First-principles data

| compound | space group | system | theory | result |
|---|---|---|---|---|
| SrPdGa | P-6m2 | - | r²SCAN | calculated density 5.925 g cm⁻³; mean nearest-neighbor separation 2.796 angstrom; unit-cell parameter a 4.337 angstrom; c-axis length 4.537 angstrom; average Ga-site bond length (3 nearest neighbors) 2.504 angstrom |
| LaFeF6 | Fm-3m | +1.6% biaxial strain in the (110) plane, other dimensions held | CAM-B3LYP | net magnetization 0.6 μB/atom |